First-principles data

Within TASK, C on Si's site near the interface of SiO2 on 4H-SiC(1-100) (2.8 Å into the 4H-SiC from interface 1, at a site bonded to 4 C) (remark: one site in one model; shallow levels aren't counted) is found to have a most stable charge state from the VBM to the CBM of 4H-SiC of 0.00 e.